Computed values

Task: estimate the PBE+D3(BJ) result for an atomically thin sheet of monoclinic Br2 Cr1 (C2/m, No. 12) (2L) (remark: not the ground state).
Answer: mean nearest-neighbor separation 2.528 Å, out-of-plane distance between the outermost atoms 9.206 Å and avg. interlayer spacing 6.170 Å

Task: estimate the DFT-PBEsol result for orthorhombic Hf1 Pd1 Si1 (001) (Pnma, No. 62) (3.8 Å slab).
Answer: work function Φ 3.67 eV

Task: estimate the DFT-PBE result for a neutral Nb vacancy (site 2 of 2) in LaYNb2O8 (C2) (24-atom cell).
Answer: total spin magnetic moment of the cell 1 Bohr magnetons and maximum local spin moment 0.345 Bohr magnetons

Task: estimate the DFT-r2SCAN result for the (010) surface of Al2CO (Ima2) (7.8 Å film).
Answer: IP 4.31 eV

Task: estimate the LAK result for the Li_Ag defect (next to 4 Ag and 8 In) in tetragonal Ag3 In2 Sn1 (P4/mmm, No. 123) (Li doping level: 16.7%).
Answer: density of electronic states g(E) within roughly 0.4 eV on either side of the Fermi level 0.303 states/eV per atom

Task: estimate the SCC-DFTB (tight binding) result for 3C-Ag (111) (12.0 Å slab).
Answer: density of electronic states g(E) within roughly 0.2 eV on either side of the Fermi level 0.355 states/eV per atom

Q: What does r2SCAN+rVV10 give for an atomically thin sheet of CdI2-type SnSe₂ (4L)?
A: The IP is 6.30 eV.

As measured, N1 V1 (Fm-3m) has a density of 6.1 g/cm³ (300 K).
Q: What does DFT-PBE give for hexagonal N1 V1 (P6₃/mmc, No. 194)?
A: The a is 2.754 Å, the unit-cell edge length c is 5.303 Å, the density is 6.194 g/cm³, the mean nearest-neighbor separation is 2.070 Å and the minimum interatomic distance is 2.070 Å.

Task: estimate the DFT-PBEsol result for the neutral Si_Ge defect (site 4 of 4) in monoclinic Ge4 Si1 (C2/m, No. 12) (silicon-rich, 30 atoms/cell) (remark: doubtful: it includes the strain energy of another functional's geometry).
Answer: ΔE_f 0.11 eV

Task: estimate the DFT-r2SCAN result for orthorhombic Ir1 Pd1 Si2 (100) (Pmn2₁, No. 31) (7.0 Å slab) (remark: doubtful: it includes the strain energy of another functional's geometry).
Answer: surface energy σ 1.99 J m-2

Q: What does r2SCAN+rVV10 give for Sn substituting for P in CsH2PO4 (P21) (25% Sn) (remark: doubtful: the cell isn't fully relaxed)?
A: The total spin magnetic moment of the cell is 1 Bohr magnetons and the maximum local spin moment is 0.169 Bohr magnetons.

Q: What does MACE-MPA-0 (machine-learned potential) give for trigonal Al1 Cu2 Ni1 (P3m1, No. 156)?
A: The Voigt–Reuss–Hill shear modulus is 52.35 GPa, the modulus of elasticity (Hill average) is 139.1 GPa, the elastic constant C11 is 189.3 GPa, the elastic constant C12 is 109.0 GPa, the elastic constant C13 is 90.97 GPa and the elastic constant C33 is 264.2 GPa.

Q: What does HSEsol give for a (010) slab of mohite (Cu₂SnS₃) (11.6 Å slab) (remark: doubtful: the cells may differ in a second way, such as a distortion that only some of them made, so their differences needn't come from the stated change)?
A: The calculated minimum direct energy gap is 0.364 eV.

Q: What does DFT-PBE give for the As_Ge defect in cubic Ge3 Sn5 (P-43m, No. 215) (1-in-12 replacement)?
A: The density of electronic states g(E) within roughly 0.4 eV on either side of the Fermi level is 0.131 states/eV per atom.

Task: estimate the PBE+D3(BJ) result for orthorhombic As2 Ge1 Mg1 (010) (Pna2₁, No. 33) (8.4 Å slab).
Answer: calculated band gap 1.12 eV

Task: estimate the WC result for monoclinic C1 N2 Nb4 Ta2 (C2, No. 5) (remark: doubtful: it includes the strain energy of another functional's geometry).
Answer: energy of mixing ΔE_mix (reference states: Ta₆CN₂ and Nb₆CN₂, both in space group P-31m) -4.037 meV/atom

Task: estimate the DFT-PBE result for the (11-20) surface of Al5AsSb4 (R3m) (4.3 Å film).
Answer: calculated band gap 1.51 eV

Q: What does DFT-r2SCAN give for rhombohedral As3 In4 N1 (11-20) (R3m, No. 160) (10.2 Å slab) (remark: doubtful: it includes the strain energy of another functional's geometry)?
A: The surface energy σ is 0.31 J m-2.

Q: What does DFT-PBE give for rhombohedral Hf1 Mn1 O3 (R3c, No. 161)?
A: The a is 5.384 Å and the unit-cell edge length c is 14.47 Å.

Q: What does DFT-PBE give for tetragonal Ge1 Si1 W1 (110) (I4mm, No. 107) (9.2 Å slab) (remark: doubtful: it includes the strain energy of another functional's geometry)?
A: The surface energy σ is 1.92 J m-2.

Q: What does DFT-PBE give for rhombohedral Sb (11-20) (15.1 Å slab) (remark: doubtful)?
A: The density of electronic states g(E) within roughly 0.2 eV on either side of the Fermi level is 0.175 states/eV per atom.

Task: estimate the DFT-PBEsol result for C substituting for N (site 2 of 2) in Hf2TiN3 (C2/m) (1 in 15).
Answer: density of electronic states g(E) within roughly 0.4 eV on either side of the Fermi level 0.362 states/eV per atom

Q: What does DFT-PBE give for tetragonal As1 In4 P2 Sb1 (P-42m, No. 111)?
A: The heat of formation is -0.17 eV atom⁻¹.

Q: What does DFT-PBEsol give for monoclinic Ag4 Br1 Cl4 I1 K2 (Pm, No. 6)?
A: The cell volume per atom is 29.0 Å3/atom.

Task: estimate the DFT-r2SCAN result for cubic Ba2 O6 Sn1 Zr1 (Fm-3m, No. 225).
Answer: cell volume per atom 14.5 Å3/atom

Q: What does optB88-vdW give for trigonal Al1 Ge1 H1 Sr1 (11-20) (P3m1, No. 156) (4.2 Å slab)?
A: The IP is 3.84 eV.

Q: What does DFT-PBEsol give for the Bi_Pb defect in rhombohedral Pb1 Se1 Sn1 Te1 (R3m, No. 160) (Bi doping level: 25%)?
A: The a is 4.398 Å, the unit-cell edge length c is 21.25 Å, the average distance from the dopant site to its 6 nearest neighbors is 3.107 Å and the volume change per atom is -0.110 %.

Q: What does rev-vdW-DF2 give for trigonal Ge2 Sb1 Sc1 Se5 (P3m1, No. 156)?
A: The cell volume per atom is 24.7 Å3/atom.

Task: estimate the r2SCAN+rVV10 result for Ba4HgCdSn2 (R-3m) (remark: doubtful).
Answer: elastic constant C44 11.98 GPa, Poisson's ratio (Hill) 0.291, polycrystalline longitudinal elastic wave velocity v_l 2.753 km/s, v_t (polycrystal) 1.494 km/s and elastic Debye temperature θ_D 149.1 K

Q: What does optB88-vdW give for monoclinic Cl8 Hf1 Ti1 (P2, No. 3) (remark: doubtful)?
A: The reciprocal of the direction-averaged inverse hole effective mass is 1.787 m₀.

Task: estimate the DFT-PBE result for tetragonal Br4 Cd3 F2 (100) (I4/mmm, No. 139) (4.1 Å slab).
Answer: surface energy σ 0.17 J m-2

Task: estimate the rev-vdW-DF2 result for an atomically thin sheet of monoclinic Hf2 S3 Se5 Sn2 (Cm, No. 8) (1L nanosheet).
Answer: reciprocal of the direction-averaged inverse hole effective mass 0.329 m₀